First-principles data

| Crystal | Space group | Theory | Formation energy [eV/atom] |
|---|---|---|---|
| trigonal Mg4PbSiO8 | P3m1 | r2SCAN meta-GGA | -2.50 |